Simulation summary

W growth on W(110) by thermal ALD, half-cycle A: WOF4, half-cycle B: HCOOH, doses: 10 Pa for 2 s then 100 Pa for 10 s, with 5 s purges
functional: a mean-field microkinetic model on r2SCAN+rVV10//rev-vdW-DF2 (worse than guessing on published processes)
remark: this model missed its lab check; saturation is unsure, as dense layers rebuild the surface; no growth of W, with solid WO2 favoured; that may be false, as this functional puts deposition too far uphill; the outcome rests on a by-product's vapour pressure, which is very unsure
net W growth per cycle at 200 °C: 0.00 atoms/nm²